Calculated properties

compound	symmetry	theory	heat of formation [eV/atom]
K$_2$Mg$_2$W$_2$O$_9$	P321	r2SCAN+rVV10	-2.57
Na3MoO4	Pmn21	r2SCAN+U	-1.96